According to r2SCAN+rVV10, NaGa(NH2)4 (P21/c) has an electrons per atom (filled shells, H 1s) of 0.4 and a band centre from the valence band top (filled shells, H 1s) of -5.52 eV. According to r2SCAN+U, AgPuF6 (No. 163) has an electrons per atom (filled shells, F 2p) of 5.4 and a band centre from the valence band top (filled shells, F 2p) of -3.91 eV. According to r2SCAN meta-GGA, Dy6Ni2Ga (No. 71) has an electrons per atom (filled shells, Ga 4p) of 2.5 and a band centre from the Fermi level (filled shells, Ga 4p) of -1.79 eV. At the r2SCAN meta-GGA level, NaBi5Nb4O18 (No. 8) shows an electrons per atom (filled shells, Bi 6s) of 1.8, a band centre from the valence band top (filled shells, Bi 6s) of -7.83 eV, an electrons per atom (filled shells, Bi 6p) of 1.3, a band centre from the valence band top (filled shells, Bi 6p) of -3.32 eV, an electrons per atom (filled shells, Nb 4d) of 2.5 and a band centre from the valence band top (filled shells, Nb 4d) of -3.69 eV. According to r2SCAN meta-GGA, Ca10Si6F (No. 121) has an electrons per atom (filled shells, Si 3p) of 4.1, a band centre from the Fermi level (filled shells, Si 3p) of -1.42 eV, an electrons per atom (filled shells, F 2p) of 5.8 and a band centre from the Fermi level (filled shells, F 2p) of -7.24 eV. At the r2SCAN meta-GGA level, Sr5Ge2N6 (C2/c) shows an electrons per atom (filled shells, Ge 4s) of 0.9, a band centre from the valence band top (filled shells, Ge 4s) of -9.35 eV, an electrons per atom (filled shells, Ge 4p) of 1.2, a band centre from the valence band top (filled shells, Ge 4p) of -3.26 eV, an electrons per atom (filled shells, N 2p) of 4.6 and a band centre from the valence band top (filled shells, N 2p) of -1.58 eV. At the r2SCAN meta-GGA level, Ti5Rh6Ga (Immm) shows an electrons per atom (filled shells, Ti 3d) of 2.7, a band centre from the Fermi level (filled shells, Ti 3d) of -2.45 eV, an electrons per atom (filled shells, Rh 4d) of 8.3, a band centre from the Fermi level (filled shells, Rh 4d) of -3.23 eV, an electrons per atom (filled shells, Ga 4s) of 1.2 and a band centre from the Fermi level (filled shells, Ga 4s) of -7.56 eV. At the r2SCAN+U level, Cr(SeO3)F (No. 2) shows an electrons per atom (filled shells, F 2p) of 5.6 and a band centre from the valence band top (filled shells, F 2p) of -4.48 eV.